Simulation summary

Calculations on gaseous Sr(allyl)2 (name: bis(allyl)strontium) with G0W0@ωB97X-D3(BJ)//ωB97X-D3(BJ) yield a binding energy of occupied level 1 (counted from the highest, with levels of like energy grouped) of 7.3 eV.
Calculations on gaseous CrCl (name: chromium monochloride) with G0W0@ωB97X-D3(BJ)//ωB97X-D3(BJ) (remark: not checked against measurements) yield a binding energy of occupied level 1 (counted from the highest, with levels of like energy grouped) of 8.1 eV, a binding energy of occupied level 2 (counted from the highest, with levels of like energy grouped) of 8.7 eV, a binding energy of occupied level 3 (counted from the highest, with levels of like energy grouped) of 9.2 eV, a binding energy of occupied level 4 (counted from the highest, with levels of like energy grouped) of 10.4 eV, a binding energy of occupied level 5 (counted from the highest, with levels of like energy grouped) of 10.9 eV and a binding energy of occupied level 6 (counted from the highest, with levels of like energy grouped) of 11.3 eV.
Calculations on gaseous Si(SH)2 (name: bis(sulfanyl)silicon) with G0W0@ωB97X-D3(BJ)//ωB97X-D3(BJ) yield a binding energy of occupied level 1 (counted from the highest, with levels of like energy grouped) of 9.2 eV, a binding energy of occupied level 2 (counted from the highest, with levels of like energy grouped) of 9.9 eV, a binding energy of occupied level 3 (counted from the highest, with levels of like energy grouped) of 11.2 eV, a binding energy of occupied level 4 (counted from the highest, with levels of like energy grouped) of 12.0 eV, a binding energy of occupied level 5 (counted from the highest, with levels of like energy grouped) of 13.7 eV and a binding energy of occupied level 6 (counted from the highest, with levels of like energy grouped) of 14.1 eV.
Calculations on gaseous SiFBr3 (name: tribromofluorosilane) with G0W0@ωB97X-D3(BJ)//ωB97X-D3(BJ) yield a binding energy of occupied level 1 (counted from the highest, with levels of like energy grouped) of 11.1 eV, a binding energy of occupied level 2 (counted from the highest, with levels of like energy grouped) of 11.4 eV, a binding energy of occupied level 3 (counted from the highest, with levels of like energy grouped) of 12.0 eV, a binding energy of occupied level 4 (counted from the highest, with levels of like energy grouped) of 12.4 eV, a binding energy of occupied level 5 (counted from the highest, with levels of like energy grouped) of 13.7 eV and a binding energy of occupied level 6 (counted from the highest, with levels of like energy grouped) of 16.2 eV.
Calculations on gaseous SnH3Br (name: bromotrihydridotin) with G0W0@ωB97X-D3(BJ)//ωB97X-D3(BJ) yield a binding energy of occupied level 1 (counted from the highest, with levels of like energy grouped) of 10.6 eV.
Calculations on gaseous Ru(chd)(CO)3 (name: tricarbonyl(1,3-cyclohexadiene)ruthenium) with G0W0@ωB97X-D3(BJ)//ωB97X-D3(BJ) (remark: not checked against measurements) yield a binding energy of occupied level 1 (counted from the highest, with levels of like energy grouped) of 8.1 eV, a binding energy of occupied level 2 (counted from the highest, with levels of like energy grouped) of 9.0 eV, a binding energy of occupied level 3 (counted from the highest, with levels of like energy grouped) of 9.0 eV, a binding energy of occupied level 4 (counted from the highest, with levels of like energy grouped) of 9.3 eV, a binding energy of occupied level 5 (counted from the highest, with levels of like energy grouped) of 9.6 eV and a binding energy of occupied level 6 (counted from the highest, with levels of like energy grouped) of 11.3 eV.
Calculations on gaseous Ge(GeH3)Cl3 (name: trichloro(germyl)germane) with G0W0@ωB97X-D3(BJ)//ωB97X-D3(BJ) yield a binding energy of occupied level 1 (counted from the highest, with levels of like energy grouped) of 10.8 eV, a binding energy of occupied level 2 (counted from the highest, with levels of like energy grouped) of 11.8 eV, a binding energy of occupied level 3 (counted from the highest, with levels of like energy grouped) of 12.4 eV, a binding energy of occupied level 4 (counted from the highest, with levels of like energy grouped) of 13.2 eV, a binding energy of occupied level 5 (counted from the highest, with levels of like energy grouped) of 13.5 eV and a binding energy of occupied level 6 (counted from the highest, with levels of like energy grouped) of 14.2 eV.
Calculations on gaseous TaMe5 (name: pentamethyltantalum) with G0W0@ωB97X-D3(BJ)//ωB97X-D3(BJ) (remark: not checked against measurements) yield a binding energy of occupied level 1 (counted from the highest, with levels of like energy grouped) of 9.2 eV, a binding energy of occupied level 2 (counted from the highest, with levels of like energy grouped) of 10.2 eV, a binding energy of occupied level 3 (counted from the highest, with levels of like energy grouped) of 10.4 eV, a binding energy of occupied level 4 (counted from the highest, with levels of like energy grouped) of 11.6 eV, a binding energy of occupied level 5 (counted from the highest, with levels of like energy grouped) of 12.5 eV and a binding energy of occupied level 6 (counted from the highest, with levels of like energy grouped) of 13.1 eV.